Calculated properties

formula, space group, system, functional, remark, CBM depth below vacuum [eV]
Bi2O2Se (bismuth oxyselenide), I4/mmm, "(1 0 1) face, film thickness 7.5 Å", PBE, -, 3.0
InGaNAs, P3m1, "(11-20) surface, 5.6 Å film", r2SCAN, -, 4.6
ordered Ga0.2Al0.8Sb(1 0 0) slab, Imm2, film thickness 4.4 Å, r2SCAN, -, 3.7
ordered Ge0.25Si0.75(1 0 0) slab, Pmn2_1, "H-passivated thin film, t = 7.8 Å", LDA, -, 3.4
BiSbTe3, -, 2D sheet, r2SCAN+D3(BJ), doubtful, 4.4
ordered MgSe0.25Te0.75(11-20) slab, P3m1, film thickness 11.3 Å, PBE, -, 3.4
Tl2O (thallous oxide), -, "N_O in a sheet, doped with 6.25% nitrogen", PBEsol, -, 4.5
LuRbOS(11-20) slab, R3m, film thickness 5.5 Å, PBE+D3(BJ), -, 2.2